Simulation summary

Crystal  Symmetry  Functional  Shear modulus [GPa]  Elastic modulus (E) [GPa]
AlGe₁₄As  R3m, No. 160  r²SCAN  51  123